First-principles data

With r2SCAN+SOC, we obtain for MgCd3ZnS3Se2 in Cm (ordered, space group Cm, 42% unlike pairs) (remark: doubtful: it includes the strain energy of another functional's geometry) an energy relative to the Cm ordering with 37% unlike pairs of -11.13 meV per atom.
With PET-MAD-S 1.6 (machine-learned potential), we obtain for Fr5BrClI3 in P1 (Cm order with 42% unlike pairs) an energy relative to the Cm ordering with 37% unlike pairs of -0.872 meV per atom.
Calculations on InAl2B2As5 in P1 (ordered, space group P1, 63% unlike pairs) with WC (remark: doubtful: it includes the strain energy of another functional's geometry) yield an energy relative to the Cm ordering with 37% unlike pairs of -20.14 meV per atom.